| crystal | case | method | remark | result |
|---|---|---|---|---|
| Ga-Zn-O in the amorphous phase (Ga:Zn at. ratio 5:1) | O atom (bonded to 3 Ga; 3.79 Å from the defect) at interstitial H (charge -1; as a hydroxyl; nearest metals Zn at 2.3 Å, Ga at 2.3 Å, Ga at 2.4 Å, Ga at 2.7 Å and Ga at 3.0 Å) | r2SCAN meta-GGA | not checked against measurements; a learned potential made the glass; metals trap two of the electrons; includes a lasting rearrangement of the glass; without the cell's charged background, about 0.2 eV higher per unit of positive charge; with the core hole its sign may differ | initial-state ΔBE(O 1s) vs. the O mean in the defect-free film -0.39 eV; initial-state ΔBE(O 1s) vs. the same atom without the defect -0.36 eV |
| clean (0001) surface of ruthenium | O atom (bonded to C, and to Ru of the surface) of intact adsorbed Ru(acac)3, coverage 0.63 per nm² | RPBE ΔSCF on r2SCAN+rVV10 geometries | not checked against measurements; partly dissociated, with a bond stretched by over 18% | shift in O 1s core ionisation energy (binding energy plus adsorbate-free surface work function) relative to oxygen attached to 2 H in H2O gas -4.44 eV |